CCHCHCO adsorbed on Mo(110) was studied in r²SCAN+rVV10//rev-vdW-DF2 (remark: the same calculation in rev-vdW-DF2 missed its lab check), where its E_form (ref. CH4(g), H2O(g), H2(g)) equals 3.04 eV. interstitial Cl in amorphous InGaZnO4 of low density (4.75 g/cm³) (at a site where it rests at charge -1 as a chloride ion, with Cl bonded to In at 2.47 Å, Zn at 2.80 Å, Fermi level at the conduction band minimum, against ½Cl2) was studied in DFT-HSE06 (remark: a learned potential made the glass; not checked against measurements; one site in one model), where its ΔE_f (charge -1) equals -1.97 eV. RuO(EtCp) adsorbed on Ru(10-15) was studied in r²SCAN+rVV10//rev-vdW-DF2 (remark: the same calculation in rev-vdW-DF2 missed its lab check), where its E_f (vs. Ru(s), CH4(g), H2O(g), H2(g)) equals 4.89 eV. Within RPBE//rev-vdW-DF2, cyclo[C(CHCH)CCHCHCH] adsorbed on Rh(211) (remark: the same calculation in rev-vdW-DF2 missed its lab check) is found to have a formation energy (reference species: CH4(g), H2(g)) of 9.04 eV.